Computed values

Formula, Space group, Functional, Result, experiment
scandium magnesium iridium boride (Sc2MgIr5B2), "P4/mbm, no. 127", r2SCAN, σ_abs/V for a small spherical nanoparticle in water at λ = 400–700 nm 12 μm²/μm³; σ_abs/V for a small spherical nanoparticle in water at λ = 700–1350 nm 4.5 μm²/μm³, -
Y6Zn5Sn intermetallic, "Cmmm, no. 65", r2SCAN, total DOS at the Fermi energy calculated with SOC 0.80 per eV per atom, -
Cu4S2Cl5, "P-1, no. 2", r2SCAN, E_f -0.58 eV per atom, -
double perovskite Ba2EuNbO6, "Fm-3m, no. 225", r2SCAN, crystal density 6.57 g/cc, density = 6.75 g/cm³